α-GeTe [R3m, No. 160], Na incorporated on the Ge sublattice (Na_{Ge}) by HSE06 → (0/-) level relative to the valence band maximum 0.00 eV, (0/-) level's depth below the conduction band minimum 0.73 eV
scheelite-type ZnSrF4, F self-interstitial (F_{i}) by HSE06 (remark: further charges may be stable) → (0/-) level relative to the valence band maximum 1.14 eV, (0/-) level's depth below the conduction band minimum 6.47 eV
CdSiP2 [I-42d, No. 122], missing P atom (v_{P}) by HSE06 (remark: further charges may be stable) → (3+/+) level relative to the valence band maximum 0.31 eV, (3+/+) level's depth below the conduction band minimum 1.70 eV, (+/0) level relative to the valence band maximum 0.86 eV, (+/0) level's depth below the conduction band minimum 1.15 eV, (0/-) level relative to the valence band maximum 1.03 eV, (0/-) level's depth below the conduction band minimum 0.99 eV
In2TeO6 [P321], interstitial H by r²SCAN with HSE06 band edges → (+/0) level relative to the valence band maximum 3.06 eV, (+/0) level's depth below the conduction band minimum 0.02 eV
Sr3Si2As4 [C2/c, No. 15], O incorporated on the As sublattice (O_{As}), Wyck. 8f, x/a = 0.24, y/b = 0.43, z/c = 0.25 by r²SCAN+rVV10 with HSE06 band edges → (+/0) level relative to the valence band maximum 1.47 eV, (+/0) level's depth below the conduction band minimum 0.03 eV
C4H4CaO6 [C2/c, No. 15], S incorporated on the O sublattice (S_{O}), Wyck. 8f, x/a = 0.1, y/b = 0.46, z/c = 0.8 by HSE06 → (+/0) level relative to the valence band maximum 1.14 eV, (+/0) level's depth below the conduction band minimum 5.17 eV
Cd3Mg2Se5 [I-4m2, No. 119], antisite Cd on the Se sublattice (Cd_{Se}), 2c lattice site at (0, 0.5, 0.25) in reduced coordinates by r²SCAN+rVV10 with HSE06 band edges → (2+/+) level relative to the valence band maximum 1.43 eV, (2+/+) level's depth below the conduction band minimum 0.83 eV, (+/0) level relative to the valence band maximum 1.54 eV, (+/0) level's depth below the conduction band minimum 0.72 eV
AlK3P2 [P-1, No. 2], Si incorporated on the P sublattice (Si_{P}), site multiplicity 2, Wyckoff letter i, coordinates 0.5, 0.83, 0.32 by HSE06 (remark: further charges may be stable) → (0/-) level relative to the valence band maximum 0.76 eV, (0/-) level's depth below the conduction band minimum 0.65 eV
parawollastonite (CaSiO3) [P21/c], P on Si's site, site 4e at 0.23 0.16 0.91 by r²SCAN with HSE06 band edges → (+/-) level relative to the valence band maximum 5.16 eV, (+/-) level's depth below the conduction band minimum 1.55 eV
m-HfO2, Ta incorporated on the Hf sublattice complexed with Sc incorporated on the Hf sublattice (Ta_{Hf}–Sc_{Hf}) by r2SCAN → (0/-) level relative to the valence band maximum 4.09 eV, (-/2-) level relative to the valence band maximum 4.54 eV
TiAl2MgO6 [R3, No. 146], antisite Ti on the Al sublattice (Ti_{Al}), Wyckoff position 3a (0, 0, 0.21) by r²SCAN with HSE06 band edges → (+/0) level relative to the valence band maximum 4.14 eV, (+/0) level's depth below the conduction band minimum 1.10 eV, (0/-) level relative to the valence band maximum 4.49 eV, (0/-) level's depth below the conduction band minimum 0.75 eV
Mg2SnS4 [Pnma], interstitial S by HSE06 → (2+/0) level relative to the valence band maximum 0.96 eV, (2+/0) level's depth below the conduction band minimum 2.28 eV, (0/-) level relative to the valence band maximum 2.96 eV, (0/-) level's depth below the conduction band minimum 0.28 eV, (-/2-) level relative to the valence band maximum 3.03 eV, (-/2-) level's depth below the conduction band minimum 0.21 eV
Ag2HgGeS4 [I-42m], Er on Hg's site by HSE06 (remark: 4f levels left out) → (+/0) level relative to the valence band maximum 1.22 eV, (+/0) level's depth below the conduction band minimum 0.01 eV
LuBiB2O6 [R-3, No. 148], N incorporated on the O sublattice (N_{O}) by r²SCAN with HSE06 band edges (remark: further charges may be stable) → (+/0) level relative to the valence band maximum 0.82 eV, (+/0) level's depth below the conduction band minimum 4.42 eV, (0/-) level relative to the valence band maximum 1.65 eV, (0/-) level's depth below the conduction band minimum 3.60 eV
C10H12CdN4O4 [P-1, No. 2], missing N atom (v_{N}), site multiplicity 2, Wyckoff letter i, coordinates 0.23, 0.12, 0.24 by DD-RSH-CAM → (+/0) level relative to the valence band maximum 1.46 eV, (+/0) level's depth below the conduction band minimum 5.29 eV, (0/-) level relative to the valence band maximum 3.76 eV, (0/-) level's depth below the conduction band minimum 3.00 eV
Ge2TeSe [R3m, No. 160], N incorporated on the Se sublattice (N_{Se}) by HSE06 → (0/-) level relative to the valence band maximum 0.01 eV, (0/-) level's depth below the conduction band minimum 0.44 eV
c-Zr3N4, missing N atom (v_{N}) by DD-RSH-CAM (remark: further charges may be stable) → (3+/2+) level relative to the valence band maximum 0.58 eV, (3+/2+) level's depth below the conduction band minimum 0.87 eV, (2+/+) level relative to the valence band maximum 0.80 eV, (2+/+) level's depth below the conduction band minimum 0.65 eV, (+/0) level relative to the valence band maximum 1.44 eV, (+/0) level's depth below the conduction band minimum 0.00 eV
BiZn2VO6 [P-1], Bi on Zn's site, site 2i at 0.28 0.91 0.59 by DD-RSH-CAM (remark: further charges may be stable) → (3+/2+) level relative to the valence band maximum 1.49 eV, (3+/2+) level's depth below the conduction band minimum 3.69 eV, (2+/+) level relative to the valence band maximum 1.53 eV, (2+/+) level's depth below the conduction band minimum 3.65 eV
stillwellite-type BaBPO5, missing Ba atom (v_{Ba}) by HSE06 (remark: further charges may be stable) → (2+/+) level relative to the valence band maximum 0.29 eV, (2+/+) level's depth below the conduction band minimum 7.24 eV, (+/-) level relative to the valence band maximum 0.94 eV, (+/-) level's depth below the conduction band minimum 6.59 eV, (-/2-) level relative to the valence band maximum 1.06 eV, (-/2-) level's depth below the conduction band minimum 6.47 eV
Mo4Nd2TlLiO16 [C2/c, No. 15], antisite Li on the Nd sublattice (Li_{Nd}) by r²SCAN with HSE06 band edges (remark: further charges may be stable; 4f levels left out) → (-/2-) level relative to the valence band maximum 1.17 eV, (-/2-) level's depth below the conduction band minimum 2.64 eV
AuAsOS [P21], F on O's site, site 2a at 0.08 -0.08 0.47 by HSE06 → (+/0) level relative to the valence band maximum 1.47 eV, (+/0) level's depth below the conduction band minimum 1.39 eV, (0/-) level relative to the valence band maximum 1.58 eV, (0/-) level's depth below the conduction band minimum 1.29 eV
Mg4Sb2O9 [P-3c1, No. 165], antisite Mg on the Sb sublattice (Mg_{Sb}) by HSE06 → (2-/3-) level relative to the valence band maximum 2.90 eV, (2-/3-) level's depth below the conduction band minimum 1.93 eV
VTa9O25 [I-4, No. 82], missing O atom (Va_{O}), 8g site at (0.18, 0.78, 0.01) by DD-RSH-CAM (remark: further charges may be stable) → (2+/+) level relative to the valence band maximum 3.11 eV, (2+/+) level's depth below the conduction band minimum 2.18 eV
chalcopyrite Ga2AsP, antisite As on the Ga sublattice (As_{Ga}) by r²SCAN with HSE06 band edges → (-/2-) level relative to the valence band maximum 2.02 eV, (-/2-) level's depth below the conduction band minimum 0.04 eV
InBiS3 [P21/m, No. 11], Co incorporated on the In sublattice (Co_{In}) by HSE06 → (2+/-) level relative to the valence band maximum 0.48 eV, (2+/-) level's depth below the conduction band minimum 1.49 eV
wurtzite GaN [P63mc, No. 186], Ca incorporated on the Ga sublattice complexed with Be incorporated on the Ga sublattice (Ca_{Ga}–Be_{Ga}) by HSE06 (remark: the host may rearrange around Be_Ga–Ca_Ga(+1)) → (+/0) level relative to the valence band maximum 0.43 eV, (+/0) level's depth below the conduction band minimum 2.76 eV
Sr3Ta6Si4O26 [P-62m], Si on Ta's site by HSE06 → (0/-) level relative to the valence band maximum 1.24 eV, (0/-) level's depth below the conduction band minimum 3.47 eV
perovskite ZrBaS3, antisite Zr on the Ba sublattice (Zr_{Ba}) by DD-RSH-CAM (remark: further charges may be stable) → (2+/+) level relative to the valence band maximum 1.97 eV, (2+/+) level's depth below the conduction band minimum 0.02 eV
hexagonal La2O3 [P-3m1], Ge on La's site next to Y on La's site by r2SCAN (remark: Ge_La–Y_La(-1) has rearranged away from the named sites; the host may rearrange around Ge_La–Y_La(-1)) → (+/-) level relative to the valence band maximum 2.67 eV
arsenopyrite-type RuSbTe, missing Te atom (v_{Te}) by r²SCAN with HSE06 band edges (remark: further charges may be stable) → (2+/+) level relative to the valence band maximum 0.03 eV, (2+/+) level's depth below the conduction band minimum 1.04 eV, (+/0) level relative to the valence band maximum 0.35 eV, (+/0) level's depth below the conduction band minimum 0.72 eV, (0/2-) level relative to the valence band maximum 0.69 eV, (0/2-) level's depth below the conduction band minimum 0.38 eV
monoclinic ZrO2 [P21/c, No. 14], Ti incorporated on the Zr sublattice complexed with Sc incorporated on the Zr sublattice (Ti_{Zr}–Sc_{Zr}) by HSE06 → (0/-) level relative to the valence band maximum 0.57 eV, (0/-) level's depth below the conduction band minimum 4.64 eV, (-/2-) level relative to the valence band maximum 3.97 eV, (-/2-) level's depth below the conduction band minimum 1.23 eV
PdNa2O2 [Immm, No. 71], vanadium incorporated on the Pd sublattice by HSE06 → (+/0) level relative to the valence band maximum 1.85 eV, (+/0) level's depth below the conduction band minimum 1.26 eV